Computed values

Task: estimate the r2SCAN meta-GGA result for Ga2La2Si (space group C2/m).
Answer: Ga–Ga nearest-neighbor distance 2.44 Å, shortest Ga–Si distance 2.45 Å, shortest La–Ga distance 3.16 Å and shortest La–Si distance 3.21 Å